Simulation summary

r2SCAN gives a Zn atom (bonded to 4 O; 3.60 Å from the defect) at interstitial H (charge -1; as a hydroxyl; nearest metals Zn at 2.1 Å, Zn at 2.4 Å, In at 2.7 Å, In at 2.8 Å and In at 2.9 Å) in amorphous indium zinc oxide with an atomic In:Zn ratio of 2:1 (remark: such values missed their lab check; a learned potential made the glass; it may ionize in a larger cell; metals trap two of the electrons, and in HSE06 such forms are almost never as stable as charge +1) a quadrupole coupling C_Q of ⁶⁷Zn of -22.4 MHz and a field-gradient asymmetry η of 0.74.

HSE06 on r2SCAN geometries gives a Zn atom (bonded to 4 O; 3.68 Å from the defect) at interstitial H (charge -1; as a hydroxyl; nearest metals Zn at 2.3 Å, Zn at 2.3 Å, Zn at 2.5 Å, Zn at 2.5 Å and In at 2.6 Å) in amorphous indium zinc oxide with an atomic In:Zn ratio of 1:5 (remark: such values missed their lab check; a learned potential made the glass; it may ionize in a larger cell; metals trap two of the electrons, and in HSE06 such forms are almost never as stable as charge +1) a quadrupole coupling C_Q of ⁶⁷Zn of 19.0 MHz.

HSE06 on r2SCAN geometries predicts that a Zn atom (bonded to 4 O; 3.77 Å from the defect) at an O vacancy with one H 3.6 Å away (charge -1; as H on metal; the missing O was bonded to 2 In and 2 Zn; the metals nearest to the vacant site are In at 1.8 Å, In at 2.1 Å, Zn at 2.3 Å, Zn at 2.4 Å and In at 3.5 Å) in a-InGaZnO (In:Ga:Zn = 1:1:4) (remark: such values missed their lab check; a learned potential made the glass; it may ionize in a larger cell; metals trap two of the electrons, and in HSE06 such forms are almost never as stable as charge +1) has a quadrupole coupling C_Q of ⁶⁷Zn of -27.9 MHz.

r2SCAN gives a Zn atom (bonded to 5 O; to 4 O without the defect; 3.17 Å from the defect) at an O vacancy holding one H (charge -1; as H on metal; the missing O was bonded to 2 Ga and 1 Zn; nearest metals Ga at 1.4 Å, Zn at 1.9 Å, Ga at 2.3 Å, Ga at 3.0 Å and Zn at 3.4 Å) in amorphous InGaZnO4 (a-InGaZnO4) (remark: such values missed their lab check; a learned potential made the glass; it may ionize in a larger cell; metals trap two of the electrons, and in HSE06 such forms are almost never as stable as charge +1) a quadrupole coupling C_Q of ⁶⁷Zn of 20.4 MHz and a field-gradient asymmetry η of 0.54.

HSE06 on r2SCAN geometries gives a Zn atom (bonded to 5 O; 2.16 Å from the defect) at an O vacancy holding two H (charge +2; as one H on metal and a hydroxyl; the missing O was bonded to 1 Ga and 3 Zn; nearest metals Zn at 1.7 Å, Zn at 2.0 Å, Zn at 2.9 Å, Ga at 3.0 Å and Zn at 3.1 Å) in amorphous gallium zinc oxide with an atomic Ga:Zn ratio of 1:2 (remark: such values missed their lab check; a learned potential made the glass; includes a lasting rearrangement of the glass) a quadrupole coupling C_Q of ⁶⁷Zn of 17.7 MHz.

LAK on r2SCAN geometries predicts that a Zn atom (bonded to 4 O at 1.94 to 2.03 Å) in amorphous Ga-Zn oxide (Ga:Zn = 1:1) (defect-free, quenched sample 5) (remark: such values missed their lab check; a learned potential made the glass; the sign means little, as η is near 1) has a quadrupole coupling C_Q of ⁶⁷Zn of 17.1 MHz.

r2SCAN predicts that a Zn atom (with a share of the trapped electrons; neighbours O at 1.90, 2.03 and 2.09 Å; nearest metal Zn at 2.43 Å; 2.95 Å from the defect) at interstitial H (charge -1; as a hydroxyl; nearest metals Zn at 2.5 Å, Zn at 2.5 Å, In at 2.7 Å, In at 2.9 Å and Zn at 3.0 Å) in amorphous In-Zn oxide (In:Zn = 1:2) (remark: such values missed their lab check; a learned potential made the glass; it may ionize in a larger cell; metals trap two of the electrons, and in HSE06 such forms are almost never as stable as charge +1; includes a lasting rearrangement of the glass) has a quadrupole coupling C_Q of ⁶⁷Zn of -18.9 MHz and a field-gradient asymmetry η of 0.56.

LAK on r2SCAN geometries gives a Zn atom (bonded to 4 O at 1.97 to 2.07 Å) in a-InGaZnO (In:Ga:Zn = 1:4:1) (pristine, quenched model 3) (remark: such values missed their lab check; a learned potential made the glass) a quadrupole coupling C_Q of ⁶⁷Zn of -11.1 MHz.

r2SCAN gives a Zn atom (bonded to 4 O; 2.76 Å from the defect) at interstitial H (charge -1; as H on metal; nearest metals Zn at 1.7 Å, Zn at 1.8 Å, Zn at 2.8 Å, Zn at 3.1 Å and In at 3.5 Å) in amorphous indium zinc oxide with an atomic In:Zn ratio of 1:1 (remark: such values missed their lab check; a learned potential made the glass; usually not the lowest form at this charge) a quadrupole coupling C_Q of ⁶⁷Zn of -21.6 MHz and a field-gradient asymmetry η of 0.32.

LAK on r2SCAN geometries gives a Zn atom (bonded to 4 O; 2.86 Å from the defect) at an O vacancy (charge 0; the missing O was bonded to 1 Ga and 2 Zn; nearest metals Zn at 1.3 Å, Ga at 1.6 Å, Ga at 2.8 Å, Zn at 2.9 Å and Zn at 3.4 Å) in amorphous In-Ga-Zn oxide (In:Ga:Zn = 1:3:6) (remark: such values missed their lab check; a learned potential made the glass) a quadrupole coupling C_Q of ⁶⁷Zn of -20.6 MHz.

r2SCAN with semicore states gives a Zn atom (bonded to 4 O at 2.01 to 2.06 Å) in amorphous indium zinc oxide with an atomic In:Zn ratio of 1:3 (pristine, quenched model 5) (remark: such values missed their lab check; a learned potential made the glass) a quadrupole coupling C_Q of ⁶⁷Zn of 18.1 MHz.

HSE06 on r2SCAN geometries predicts that a Zn atom (bonded to 5 O; 3.93 Å from the defect) at interstitial H (charge -1; as a hydroxyl; nearest metals Zn at 2.6 Å, In at 2.7 Å, Ga at 2.8 Å, Zn at 2.8 Å and In at 2.8 Å) in a-InGaZnO (In:Ga:Zn = 5:1:6) (remark: such values missed their lab check; a learned potential made the glass; it may ionize in a larger cell; metals trap two of the electrons, and in HSE06 such forms are almost never as stable as charge +1) has a quadrupole coupling C_Q of ⁶⁷Zn of -11.1 MHz.

LAK on r2SCAN geometries gives a Zn atom (bonded to 4 O at 1.94 to 2.04 Å) in amorphous gallium zinc oxide with an atomic Ga:Zn ratio of 1:5 (pristine, quenched model 4) (remark: such values missed their lab check; a learned potential made the glass) a quadrupole coupling C_Q of ⁶⁷Zn of 24.2 MHz.

LAK on r2SCAN geometries predicts that a Zn atom (bonded to 4 O; 3.44 Å from the defect) at an O vacancy with one H 2.1 Å away (charge -1; as H on metal; the missing O was bonded to 3 In; the metals nearest to the vacant site are In at 1.7 Å, In at 1.8 Å, In at 2.2 Å, In at 3.6 Å and In at 3.9 Å) in amorphous indium zinc oxide with an atomic In:Zn ratio of 5:1 (remark: such values missed their lab check; a learned potential made the glass; the structure isn't a minimum in HSE06; metals trap two of the electrons, and in HSE06 such forms are almost never as stable as charge +1; the sign means little, as η is near 1) has a quadrupole coupling C_Q of ⁶⁷Zn of 33.8 MHz.

LAK on r2SCAN geometries predicts that a Zn atom (bonded to 4 O; 3.56 Å from the defect) at an O vacancy (charge 0; the missing O was bonded to 2 Ga and 1 Zn; nearest metals Ga at 1.2 Å, Ga at 1.5 Å, Zn at 2.7 Å, Ga at 3.5 Å and Zn at 3.6 Å) in amorphous Ga-Zn oxide (Ga:Zn = 2:1) (remark: such values missed their lab check; a learned potential made the glass; includes a lasting rearrangement of the glass; the sign means little, as η is near 1) has a quadrupole coupling C_Q of ⁶⁷Zn of 10.6 MHz.

r2SCAN gives a Zn atom (neighbours O at 1.96, 2.03, 2.03 and 2.09 Å; nearest metal Zn at 2.71 Å; 3.99 Å from the defect) at an O vacancy (charge +2; the missing O was bonded to 1 In and 2 Ga; nearest metals In at 2.0 Å, Ga at 2.3 Å, Ga at 2.5 Å, Ga at 3.5 Å and Ga at 3.7 Å) in a-InGaZnO (In:Ga:Zn = 2:3:1) (remark: such values missed their lab check; a learned potential made the glass; includes a lasting rearrangement of the glass) a quadrupole coupling C_Q of ⁶⁷Zn of -17.3 MHz and a field-gradient asymmetry η of 0.57.

r2SCAN gives a Zn atom (bonded to 4 O; 3.60 Å from the defect) at an O vacancy (charge +2; the missing O was bonded to 3 In and 1 Zn; nearest metals In at 2.2 Å, Zn at 2.4 Å, In at 2.4 Å, In at 2.5 Å and Zn at 2.8 Å) in amorphous In-Ga-Zn oxide (In:Ga:Zn = 2:1:3) (remark: such values missed their lab check; a learned potential made the glass) a quadrupole coupling C_Q of ⁶⁷Zn of -15.9 MHz and a field-gradient asymmetry η of 0.60.

LAK on r2SCAN geometries predicts that a Zn atom (bonded to 5 O; to 4 O without the defect; 3.56 Å from the defect) at an O vacancy holding one H (charge +1; as H on metal; the missing O was bonded to 3 Ga; nearest metals Ga at 1.6 Å, Ga at 1.9 Å, Ga at 2.3 Å, Ga at 3.2 Å and Ga at 3.6 Å) in amorphous Ga-Zn oxide (Ga:Zn = 5:1) (remark: such values missed their lab check; a learned potential made the glass; includes a lasting rearrangement of the glass) has a quadrupole coupling C_Q of ⁶⁷Zn of 10.5 MHz.

LAK on r2SCAN geometries predicts that a Zn atom (bonded to 4 O; 2.37 Å from the defect) at an O vacancy (charge +2; the missing O was bonded to 2 In and 2 Zn; nearest metals In at 2.1 Å, Zn at 2.4 Å, In at 2.5 Å, Zn at 2.7 Å and Zn at 2.9 Å) in a-InGaZnO (In:Ga:Zn = 5:1:3) (remark: such values missed their lab check; a learned potential made the glass; includes a lasting rearrangement of the glass) has a quadrupole coupling C_Q of ⁶⁷Zn of 29.1 MHz.